DFT results

When gaseous ZnEtF (name: ethylfluorozinc) is calculated with binary-encounter-Bethe (BEB) theory on Hartree-Fock orbitals with an ωB97M-V threshold (remark: not checked against measurements), the k$_{ion}$ (Maxwellian electrons, k$_{BT}$ = 2 eV) is 1.1e-16 m³/s, the k$_{ion}$ (Maxwellian electrons, k$_{BT}$ = 3 eV) is 1.1e-15 m³/s, the k$_{ion}$ (Maxwellian electrons, k$_{BT}$ = 5 eV) is 8.5e-15 m³/s and the k$_{ion}$ (Maxwellian electrons, k$_{BT}$ = 10 eV) is 5.1e-14 m³/s.
We ran binary-encounter-Bethe (BEB) theory on Hartree-Fock orbitals with an ωB97M-V threshold on gaseous GeF(NH2) (name: amidofluorogermanium) (remark: not checked against measurements) and found that its k$_{ion}$ (Maxwellian electrons, k$_{BT}$ = 2 eV) is 1.5e-16 m³/s, its k$_{ion}$ (Maxwellian electrons, k$_{BT}$ = 3 eV) is 1.2e-15 m³/s, its k$_{ion}$ (Maxwellian electrons, k$_{BT}$ = 5 eV) is 8e-15 m³/s and its k$_{ion}$ (Maxwellian electrons, k$_{BT}$ = 10 eV) is 4.2e-14 m³/s.
We ran binary-encounter-Bethe (BEB) theory on Hartree-Fock orbitals with an ωB97M-V threshold on gaseous ZnEt(NEtMe) (name: ethyl(ethylmethylamido)zinc) (remark: not checked against measurements) and found that its k$_{ion}$ (Maxwellian electrons, k$_{BT}$ = 2 eV) is 7.7e-16 m³/s, its k$_{ion}$ (Maxwellian electrons, k$_{BT}$ = 3 eV) is 4.7e-15 m³/s, its k$_{ion}$ (Maxwellian electrons, k$_{BT}$ = 5 eV) is 2.6e-14 m³/s and its k$_{ion}$ (Maxwellian electrons, k$_{BT}$ = 10 eV) is 1.3e-13 m³/s.
When gaseous SnCl2(NH2)2 (name: diamidodichlorotin) is calculated with binary-encounter-Bethe (BEB) theory on Hartree-Fock orbitals with an ωB97M-V threshold (remark: not checked against measurements), the k$_{ion}$ (Maxwellian electrons, k$_{BT}$ = 2 eV) is 2.3e-16 m³/s, the k$_{ion}$ (Maxwellian electrons, k$_{BT}$ = 3 eV) is 2.3e-15 m³/s, the k$_{ion}$ (Maxwellian electrons, k$_{BT}$ = 5 eV) is 1.7e-14 m³/s and the k$_{ion}$ (Maxwellian electrons, k$_{BT}$ = 10 eV) is 9.4e-14 m³/s.
We ran binary-encounter-Bethe (BEB) theory on Hartree-Fock orbitals with an ωB97M-V threshold on gaseous Ni(CO)2(OH2) (name: aquadicarbonylnickel) (remark: not checked against measurements; its ionization threshold is unsure; Hartree-Fock's electronic state may differ from DFT's) and found that its k$_{ion}$ (Maxwellian electrons, k$_{BT}$ = 2 eV) is 3.3e-16 m³/s, its k$_{ion}$ (Maxwellian electrons, k$_{BT}$ = 3 eV) is 1.9e-15 m³/s, its k$_{ion}$ (Maxwellian electrons, k$_{BT}$ = 5 eV) is 1.1e-14 m³/s and its k$_{ion}$ (Maxwellian electrons, k$_{BT}$ = 10 eV) is 5.9e-14 m³/s.
We ran binary-encounter-Bethe (BEB) theory on Hartree-Fock orbitals with an ωB97M-V threshold on gaseous As(OH) (name: hydroxoarsenic) (remark: not checked against measurements) and found that its k$_{ion}$ (Maxwellian electrons, k$_{BT}$ = 2 eV) is 3.2e-16 m³/s, its k$_{ion}$ (Maxwellian electrons, k$_{BT}$ = 3 eV) is 2e-15 m³/s, its k$_{ion}$ (Maxwellian electrons, k$_{BT}$ = 5 eV) is 1e-14 m³/s and its k$_{ion}$ (Maxwellian electrons, k$_{BT}$ = 10 eV) is 4.5e-14 m³/s.
We ran binary-encounter-Bethe (BEB) theory on Hartree-Fock orbitals with an ωB97M-V threshold on gaseous MgH(NEtMe) (name: (ethylmethylamido)hydridomagnesium) (remark: not checked against measurements) and found that its k$_{ion}$ (Maxwellian electrons, k$_{BT}$ = 2 eV) is 7.9e-16 m³/s, its k$_{ion}$ (Maxwellian electrons, k$_{BT}$ = 3 eV) is 4.5e-15 m³/s, its k$_{ion}$ (Maxwellian electrons, k$_{BT}$ = 5 eV) is 2.4e-14 m³/s and its k$_{ion}$ (Maxwellian electrons, k$_{BT}$ = 10 eV) is 1.1e-13 m³/s.
We ran binary-encounter-Bethe (BEB) theory on Hartree-Fock orbitals with an ωB97M-V threshold on gaseous BH2(SiMe3) (name: (trimethylsilyl)borane) (remark: not checked against measurements) and found that its k$_{ion}$ (Maxwellian electrons, k$_{BT}$ = 2 eV) is 3e-16 m³/s, its k$_{ion}$ (Maxwellian electrons, k$_{BT}$ = 3 eV) is 2.7e-15 m³/s, its k$_{ion}$ (Maxwellian electrons, k$_{BT}$ = 5 eV) is 1.9e-14 m³/s and its k$_{ion}$ (Maxwellian electrons, k$_{BT}$ = 10 eV) is 1e-13 m³/s.